Computed values

Sc5Fe (C2/m), (100) surface, 15.3 Å film / r²SCAN / mean nearest-neighbor separation 2.751 Å / slab thickness between the outermost nuclei 13.45 Å / separation of the closest pair of atoms 2.607 Å
Mg2Ga2Al3 (No. 12), (100) surface plane, 14.2 Å thick film / r²SCAN / mean nearest-neighbor separation 2.651 Å / slab thickness between the outermost nuclei 12.57 Å / separation of the closest pair of atoms 2.488 Å
TiWMoAl (No. 216), (110) surface plane, 6.6 Å thick film / r²SCAN / mean nearest-neighbor separation 2.661 Å / slab thickness between the outermost nuclei 4.593 Å / separation of the closest pair of atoms 2.562 Å
Ca3Bi2Sb (P63/mcm), (10-10) surface, 7.2 Å film / r²SCAN / mean nearest-neighbor separation 3.137 Å / slab thickness between the outermost nuclei 5.180 Å / separation of the closest pair of atoms 3.107 Å
Sc6Zn5Sn (Cmmm), (010) surface, 7.1 Å film / r²SCAN / mean nearest-neighbor separation 2.883 Å / slab thickness between the outermost nuclei 4.891 Å / separation of the closest pair of atoms 2.831 Å
CoVO4 (No. 63), (110) surface plane, 13.5 Å thick film / r²SCAN / mean nearest-neighbor separation 1.728 Å / slab thickness between the outermost nuclei 12.04 Å / separation of the closest pair of atoms 1.653 Å
Ca2CdSbBi (No. 36), (100) surface plane, 7.0 Å thick film / GGA-PBEsol / mean nearest-neighbor separation 2.968 Å / slab thickness between the outermost nuclei 5.506 Å / separation of the closest pair of atoms 2.772 Å
VCu2 (No. 191), (10-10) surface plane, 10.7 Å thick film / r²SCAN / mean nearest-neighbor separation 2.397 Å / slab thickness between the outermost nuclei 9.579 Å / separation of the closest pair of atoms 2.394 Å
Ba2NiF6, (0001) film, about 9 Å thick (on the ordered crystal's own axes), with Sr for the outermost Ba / GGA-PBEsol / mean nearest-neighbor separation 2.119 Å / thickness d from the bottommost to the topmost atom 6.582 Å / nearest-neighbour separation between a substitutional atom and the host film 2.470 Å
TaAu, slab model of the (101) surface, parent-cubic {221} orientation, thickness of about 8 Å, with replacement of the outermost gold by mercury / GGA-PBEsol / mean nearest-neighbor separation 2.759 Å / thickness d from the bottommost to the topmost atom 6.700 Å / nearest-neighbour separation between a substitutional atom and the host film 3.008 Å
V3WRu2, (010) film, about 13 Å thick ({110} on the underlying cubic axes), with Mn for the outermost Ru / GGA-PBEsol / mean nearest-neighbor separation 2.484 Å / thickness d from the bottommost to the topmost atom 10.50 Å / nearest-neighbour separation between a substitutional atom and the host film 2.266 Å
Ti2Se (No. 12), (110) surface plane, 9.8 Å thick film / r²SCAN / mean nearest-neighbor separation 2.554 Å / slab thickness between the outermost nuclei 9.316 Å / separation of the closest pair of atoms 2.467 Å
CsCl-type ScAg, (110) surface plane, 9.6 Å thick film / r²SCAN / mean nearest-neighbor separation 2.863 Å / slab thickness between the outermost nuclei 7.272 Å / separation of the closest pair of atoms 2.838 Å
PdAu2Cu2Zn2, slab model of the (001) surface, around 12 Å in thickness, indices relative to the ordered structure's axes, outermost Au exchanged for Ag / GGA-PBEsol / mean nearest-neighbor separation 2.607 Å / thickness d from the bottommost to the topmost atom 11.47 Å / nearest-neighbour separation between a substitutional atom and the host film 2.682 Å
HfSn3S4Se4 (No. 8), ultrathin sheet, number of layers: 2 / HSE06+D3 / mean nearest-neighbor separation 2.570 Å / thickness d from the bottommost to the topmost atom 9.402 Å / mean interlayer d-spacing 6.296 Å
PbSbO2I, slab model of the (110) surface, around 11 Å in thickness, indices relative to the ordered structure's axes, outermost I exchanged for Br / GGA-PBEsol / mean nearest-neighbor separation 2.269 Å / thickness d from the bottommost to the topmost atom 10.35 Å / nearest-neighbour separation between a substitutional atom and the host film 2.800 Å